Computed values

Task: estimate the r²SCAN+rVV10 result for tetragonal CsAgBrCl (space group P4/nmm, #129).
Answer: in-plane (ab) electron effective mass 0.28 m_0 and electron m* (∥ c) 0.42 m_0

Task: estimate the r²SCAN+rVV10 result for tetragonal KLu(C2O4)2·4H2O (space group I4_1/a, #88).
Answer: in-plane (ab) electron effective mass 6.1 m_0 and electron m* (∥ c) 8.4 m_0